gamma′-tetracobalt nitride, (001) in-plane biaxial strain of +1.6% by SevenNet-l3i5 (machine-learned potential) -> strain energy 3.615 meV atom⁻¹, mean in-plane stress σ_∥ (positive = tensile) 3.598 GPa
orthorhombic LaInO3 (space group Pnma), -0.75% uniaxial strain along [100] by PBEsol -> strain energy 0.367 meV atom⁻¹, uniaxial stress (tension positive) -1.123 GPa
c-Zr3N4 (space group I-43d), +1% biaxial strain in the (110) plane, other dimensions held by r2SCAN+D3(BJ) -> strain energy 3.236 meV atom⁻¹, mean in-plane stress σ_∥ (positive = tensile) 4.521 GPa
black orthorhombic cesium lead triiodide, -1.6% axial strain in the [100] direction by r²SCAN -> strain energy 0.364 meV atom⁻¹, uniaxial stress (tension positive) -0.159 GPa
monoclinic LaIn2BiTe4 (space group P2/m), biaxially strained by +3.6% in the (001) plane, cell otherwise fixed by BEEF-vdW -> strain energy 17.49 meV atom⁻¹, mean in-plane stress σ_∥ (positive = tensile) 1.928 GPa
KF (space group Fm-3m), -0.8% biaxial strain in the (111) plane by r²SCAN -> strain energy 0.599 meV atom⁻¹, mean in-plane stress σ_∥ (positive = tensile) -0.415 GPa
monoclinic Sr2SiF8 (space group C2/m), +2% axial strain in the [001] direction by SevenNet-l3i5 (machine-learned potential) -> strain energy 1.782 meV atom⁻¹, uniaxial stress (tension positive) 1.891 GPa
cubic antiperovskite Ca3SnO, (110) in-plane biaxial strain of +0.75% by r²SCAN -> strain energy 1.143 meV atom⁻¹, mean in-plane stress σ_∥ (positive = tensile) 1.075 GPa
rhombohedral BeZnSeTe (space group R3m), +4.5% axial strain in the [1-100] direction by r²SCAN -> strain energy 12.81 meV atom⁻¹, uniaxial stress (tension positive) 4.039 GPa
trigonal Al3P2As (space group P3m1), uniaxially strained by +1.5% along [1-100], zero transverse strain by WC -> strain energy 2.165 meV atom⁻¹, uniaxial stress (tension positive) 2.179 GPa
Th2N2Se (space group P-3m1), -2% uniaxial strain along [1-100] by PET-OMat-S (machine-learned potential) -> strain energy 3.456 meV atom⁻¹, uniaxial stress (tension positive) -2.685 GPa
orthorhombic ordered Sc0.5In0.5N (space group Pmmn), uniaxially strained by -3% along [001], zero transverse strain by PET-OMAD-S (machine-learned potential) -> strain energy 12.01 meV atom⁻¹, uniaxial stress (tension positive) -11.23 GPa
zincblende beryllium sulphide (space group F-43m), (110) in-plane biaxial strain of -1% by PBEsol -> strain energy 2.010 meV atom⁻¹, mean in-plane stress σ_∥ (positive = tensile) -2.246 GPa
tetragonal hafnium germanate (HfGeO4) (space group I41/a), uniaxially strained by +2.4% along [100], zero transverse strain by r²SCAN (remark: doubtful: two programs disagree under PBEsol) -> strain energy 7.956 meV atom⁻¹
Ag2ZnSnS4 (space group I-42m), +0.5% biaxial strain in the (001) plane by optB86b-vdW -> strain energy 0.133 meV atom⁻¹, mean in-plane stress σ_∥ (positive = tensile) 0.252 GPa
tetragonal TaRu5Si4 (space group P4/mmm), biaxially strained by +1.5% in the (110) plane, cell otherwise fixed by HSE06 (remark: doubtful) -> strain energy 10.06 meV atom⁻¹
orthorhombic Nb3CuAu2Zn6 (space group Cmmm), -3.6% axial strain in the [010] direction by vdW-DF2 (remark: doubtful) -> strain energy 3.038 meV atom⁻¹
tetragonal Al2Se5 (space group I4/m), -2% axial strain in the [100] direction by PBEsol -> strain energy 1.750 meV atom⁻¹, uniaxial stress (tension positive) -1.221 GPa
RbBa2TaO5 (space group Immm), -1.6% biaxial strain in the (010) plane by r²SCAN -> strain energy 6.033 meV atom⁻¹, mean in-plane stress σ_∥ (positive = tensile) -3.464 GPa
fcc copper, [001], [110] shear strain component = +5.4% by PBEsol (remark: doubtful) -> strain energy 9.548 meV atom⁻¹
tetragonal TaPd (space group P4/nmm), -0.8% axial strain in the [100] direction by EAM (force field) -> strain energy 0.180 meV atom⁻¹, uniaxial stress (tension positive) -0.424 GPa
rhombohedral GaAl3BP5 (space group R3m), (0001) in-plane biaxial strain of +2% by GFN1-xTB (tight binding) -> strain energy 7.935 meV atom⁻¹, mean in-plane stress σ_∥ (positive = tensile) 3.100 GPa
cubic Cs3TeO4F (space group P-43m), (111) in-plane biaxial strain of +1.5% by r²SCAN -> strain energy 1.484 meV atom⁻¹, mean in-plane stress σ_∥ (positive = tensile) 0.587 GPa
monoclinic CsKAgSb (space group P21/m), (001) in-plane biaxial strain of -2.4% by BEEF-vdW -> strain energy 2.372 meV atom⁻¹, mean in-plane stress σ_∥ (positive = tensile) -0.374 GPa
Cd4SSe2Te (space group R3m), +2% biaxial strain in the (10-10) plane by LDA -> strain energy 4.960 meV atom⁻¹, mean in-plane stress σ_∥ (positive = tensile) 1.440 GPa
monoclinic CsLiSnBr4Cl2 (space group C2), (001) in-plane biaxial strain of -3% by SG4 -> strain energy 4.653 meV atom⁻¹, mean in-plane stress σ_∥ (positive = tensile) -0.689 GPa
tetragonal TiSi4C5 (space group I-4), (001) in-plane biaxial strain of +1.2% by PET-MAD-S 1.6 (machine-learned potential) -> strain energy 3.077 meV atom⁻¹, mean in-plane stress σ_∥ (positive = tensile) 3.814 GPa
4H-zinc sulphide (space group P63mc), +1% axial strain in the [11-20] direction by r²SCAN -> strain energy 0.588 meV atom⁻¹, uniaxial stress (tension positive) 0.954 GPa
Rb2ZrCl2Br4 (space group C2/m), -1% uniaxial strain along [010] by r²SCAN -> strain energy 0.282 meV atom⁻¹, uniaxial stress (tension positive) -0.282 GPa
rhombohedral Ba2OsBiO6 (space group R-3), -1.5% axial strain in the [1-100] direction by SOGGA (remark: not the ground state; doubtful: the cells may differ in a second way, such as a distortion that only some of them made, so their differences needn't come from the stated change) -> strain energy 0.147 meV atom⁻¹, uniaxial stress (tension positive) 0.743 GPa
rhombohedral Na2Li2CaP2 (space group R-3m), -0.8% axial strain in the [1-100] direction by PBEsol -> strain energy 0.312 meV atom⁻¹, uniaxial stress (tension positive) -0.658 GPa
rhombohedral zinc hexafluorozirconate (ZnZrF6) (space group R-3), uniaxially strained by +1.6% along [0001], zero transverse strain by r²SCAN -> strain energy -2.376 meV atom⁻¹, uniaxial stress (tension positive) 1.087 GPa